Calculated properties

crystal, space group, system, functional, remark, result
triclinic O10 Sr1 V4, #2, "Pd(V) defect (site 2 of 4), site fraction 1/8", SCAN+rVV10, doubtful: it includes the strain energy of another functional's geometry, energy of substitution 7.75 eV
trigonal Cu2 Pt3, #164, "Zn(Cu) defect, site fraction 1/14", PBEsol, -, energy of substitution -0.88 eV
LaBiO2I2, P4mm, -, evGW0@r²SCAN, -, optical reflectance for 589 nm light 16.91 %; n(589 nm) 2.397; extinction coefficient at 589 nm 0.000; n(193 nm) 2.763; extinction coefficient at 193 nm 1.839
Zr2Ta2MoC5, Imm2, "B substituting for C (site 2 of 5), 1 in 15", r²SCAN+SOC, -, density of electronic states g(E) within roughly 0.4 eV on either side of the Fermi level 0.306 states/eV per atom
monoclinic Na2 Se3 Zr1, #12, "(010) slab, 12.0 Å thick layer", HSE06, -, calculated band-gap energy 1.83 eV
herzenbergite (tin(II) sulfide), -, "Pd(Sn) defect, site fraction 1/16", HSE06, -, lattice parameter along the a axis 11.06 angstrom; lattice parameter b 3.959 angstrom; lattice parameter c 4.565 angstrom; average distance from the impurity site to the 3 nearest atoms 2.346 angstrom; relative variation of the volume per atom -1.441 %
CdZn3Se3Te, P3m1, "(11-20) surface, 10.3 Å film", PBEsol, -, ionisation energy 5.27 eV
monoclinic Ge4 Si1 Sn1, #6, "Pb(Sn) defect (next to 3 Ge and 1 Si), site fraction 1/4", PBEsol, -, density of electronic states g(E) within roughly 0.4 eV on either side of the Fermi level 0.090 states/eV per atom
rhombohedral Bi1 O3 Sr1, #148, -, r²SCAN, -, bulk modulus 114 GPa
tetragonal Mg1 Sr1 Zn1, #129, "(101) slab, 7.9 Å thick layer", PBEsol+D3(BJ), doubtful: it includes the strain energy of another functional's geometry, surface energy per unit area 0.96 J/m^2
cubic Cu2 Mg1 Sc1, #225, "(110) slab, 6.7 Å thick layer", optB88-vdW, -, density of electronic states g(E) within roughly 0.2 eV on either side of the Fermi level 0.721 states/eV per atom
triclinic Ge5 O28 Si3 Y8, #1, -, PBEsol, -, static k value 11.2
trigonal Hf2 Se4 Ta1 Te2, #156, "V(Ta) (q = 0) defect, vs. pure elements, 36 atoms/cell", optB88-vdW, doubtful: it includes the strain energy of another functional's geometry, energy of formation 1.72 eV
tetragonal Co5 Fe1 Ga4, #123, "(110) slab, 6.0 Å thick layer", r²SCAN, -, net magnetization 0.91 μB/atom
orthorhombic Pd2 Si2 Zr1, #36, -, PET-OMAD-S (machine-learned potential), -, lowest Γ-point phonon frequency excluding acoustic modes (imaginary reported as negative) 85.27 cm^-1
hexagonal La1 Mg3, #194, "(0001) slab, 10.5 Å thick layer", sX-LDA, -, work function Φ 3.39 eV